{"formula": "TiZrPb2O6", "sg": "P4mm", "xc": "AM05", "remark": "doubtful: it includes the strain energy of another functional's geometry", "formation energy from the elements [eV/atom]": -2.54}